Computed values

hexagonal Mg<sub>3</sub>Rh<sub>2</sub>PtIn<sub>3</sub> [No. 189]; vdW-DF-C09; density of states within about 0.2 eV of the Fermi level 0.473 states/eV per atom
monoclinic Mg<sub>2</sub>CdHgSe<sub>4</sub> [No. 6], ε<sub>biax</sub> = +1% in the (100) plane; PBEsol; volume 28.4 Å³ per atom
cubic Ba<sub>2</sub>ZrFeO<sub>6</sub> [No. 225]; LDA (remark: doubtful: it includes the strain energy of another functional's geometry); formation energy -2.92 eV per atom
tetragonal CrCu<sub>5</sub> [No. 123]; PBEsol (remark: not the ground state; doubtful); volume 11.3 Å³ per atom
monoclinic InAl<sub>6</sub>Sb<sub>3</sub>As<sub>4</sub> [No. 12]; AM05 (remark: doubtful: it includes the strain energy of another functional's geometry); formation energy -0.07 eV per atom
trigonal CoSF [No. 156]; DD-RSH-CAM; theoretical smallest direct gap 4.646 eV
LaIr2Al3 [P6/mmm]; vdW-DF3-opt1; density of states within about 0.2 eV of the Fermi level 0.605 states/eV per atom
rhombohedral Ti<sub>2</sub>Co<sub>3</sub>Cu [No. 166]; PBEsol; volume 12.1 Å³ per atom
triclinic ZnIn<sub>2</sub>S<sub>2</sub>Se<sub>2</sub> [No. 1]; PBEsol+D3; volume 23.9 Å³ per atom
trigonal BaPBiO<sub>6</sub> [No. 149]; PET-MAD-S 1.6+D3(BJ) (machine-learned potential); volume 14.5 Å³ per atom
trigonal In<sub>2</sub>Al<sub>2</sub>PAs<sub>3</sub> [No. 156], ε<sub>biax</sub> = +2.4% in the (10-10) plane; HSE06; volume 25.7 Å³ per atom
tetragonal TaZnAl<sub>2</sub> [No. 123]; MS1; density of states within about 0.2 eV of the Fermi level 0.433 states/eV per atom; mean Fermi velocity 6.253 10⁵ m/s
tetragonal Hf<sub>3</sub>VCN<sub>3</sub> [No. 107]; r2SCAN (remark: not the ground state); density of states within about 0.2 eV of the Fermi level 0.184 states/eV per atom; spin polarisation near the Fermi level -7.05 %; largest spin moment on one atom 1.920 μB
titania-II [No. 60], ε<sub>biax</sub> = -1.5% in the (001) plane; r2SCAN; lowest optical phonon at the zone centre (negative if imaginary) 155.4 cm⁻¹; mean electronic relative permittivity 6.742; long-wavelength refractive index (mean over directions) 2.596; vs measured: unstrained TiO2 (anatase, I41/amd): refractive index 2.54 (at 550 nm, mean over crystal directions); unstrained TiO2 (rutile, P42/mnm): electronic permittivity 7 (single crystal, direction not clearly stated)
rhombohedral GaAl<sub>3</sub>BAs<sub>5</sub> [No. 160]; PET-OMat-S (machine-learned potential); elastic constant C44 38.10 GPa; Poisson's ratio (Hill average) 0.252; Vickers hardness (empirical estimate) 6.395 GPa; longitudinal speed of sound in a polycrystal 5.580 km/s; transverse speed of sound in a polycrystal 3.213 km/s; elastic Debye temperature 380.8 K
RbCdSbBr₃Cl₃ [P1, triclinic], uniaxial [100] strain of +1.6%; BLYP; theoretical smallest direct gap 3.086 eV
tetragonal ZrTaSi [No. 139], under +1.5% shear between [001] and [100]; HSE06; density of states within about 0.2 eV of the Fermi level 0.347 states/eV per atom; energy relative to the unstrained cell 1.263 meV/atom; shear stress 1.489 GPa
cubic OsGa [No. 221]; WC; volume 13.8 Å³ per atom
orthorhombic TiRuPdPt [No. 47]; BEEF-vdW; formation energy -0.51 eV per atom
rhombohedral B<sub>7</sub>P<sub>2</sub>Bi<sub>3</sub>Sb<sub>2</sub> [No. 160], 2.5 GPa; r2SCAN; theoretical band gap 0.26 eV
tetragonal HfMoNiSi<sub>2</sub> [No. 119]; r2SCAN; density 8.632 g/cm³; mean distance to the nearest neighbour 2.458 Å; lattice constant a 3.777 Å; lattice constant c 10.50 Å; mean distance from the Mo site to its 4 nearest neighbours 2.398 Å
cubic NaAg<sub>3</sub>ZrSe<sub>4</sub> [No. 215], ε<sub>biax</sub> = -1% in the (111) plane; r2SCAN; lattice constant a 6.300 Å; density 5.006 g/cm³; mean distance to the nearest neighbour 2.634 Å; shortest distance from Se to its first shell of neighbours 2.558 Å; longest distance from Se to its first shell of neighbours 2.900 Å; strain normal to the (111) plane 1.313 %
trigonal GaAlSeS [No. 156]; rVV10; theoretical band gap 1.23 eV
tetragonal Al<sub>2</sub>GeTe [No. 122], under +1.5% shear between [100] and [001]; PBEsol; energy relative to the unstrained cell 0.681 meV/atom; shear stress 0.547 GPa